Calculated properties

Sc4Ga2O9 (P21/c)
functional: HSE06
calculated energy gap: 5.5 eV

Ti3NbC4 (Cmmm, no. 65)
functional: r2SCAN
average volume per atom: 10 Å³ per atom

AuTl2Sn3 (Cm, no. 8)
functional: r2SCAN
formation energy from the elements: 0.0 eV per atom

LaBiO3 (R3c, no. 161), N at an interstitial site (N(i))
functional: r2SCAN, against HSE06's band edges
depth of the donor charge transition level from the CBM: 2.65 eV
acceptor ionization energy: 1.85 eV
depth ΔE of the deepest defect level from the closer of E_c and E_v: 2.15 eV

MgBeSn2P4 (I-4)
functional: the study of doping limits (r2SCAN+rVV10, against HSE06's band edges)
n-type pinning energy below the CBM: 0.27 eV
p-type Fermi-level pinning energy above the valence-band maximum: 0.60 eV

MgNiMn3O8 (R-3m, no. 166)
functional: r2SCAN+U
average volume per atom: 11 Å³ per atom

RhTi7(CO3)16 (P-1, no. 2)
functional: r2SCAN
mass density: 2.83 g/cc
formation energy ΔE_cp relative to the most competing phases: 63 meV per atom
cohesive energy per atom: 5.97 eV per atom

KAsSe2 (Cc, no. 9)
functional: HSE06
calculated minimum direct band gap: 2.39 eV

(01-12)-oriented PtAg2 surface (P-3m1, no. 164)
functional: r2SCAN
surface energy γ: 1.3 J/m2

ScTi2N2 (R-3m)
functional: r2SCAN+rVV10
magnetization M: 0.0 μB/atom

Zr5Sb4 (I4/m, no. 87)
functional: r2SCAN
formation energy from the elements: -0.7 eV per atom

LaPdZn11 (C2/m)
functional: r2SCAN
average vacancy-set energy: 0.91 eV